## beta-Si3N4 (P63/m), +2.4% uniaxial strain along [0001], other dimensions held
GFN1-xTB (tight binding) results
calculated band-gap energy: 4.97 eV
experiment: unstrained Si3N4 (amorphous): band gap 5.0 eV (298 K)